Calculated properties

fcc copper, (111) surface, 10.3 Å film by PBEsol -> E_vac − EF 4.96 eV [measured: work function = 4.85 eV ((111) face)]
WMo intermetallic (space group P4/mmm), (110) surface, 9.0 Å film by WC -> E_vac − EF 4.58 eV
Ni2B (space group I4/mcm), (101) surface, 8.0 Å film by PBE -> E_vac − EF 4.87 eV
AgCu4Al5 intermetallic (space group Cm), (010) surface, 6.1 Å film by PBEsol -> E_vac − EF 4.71 eV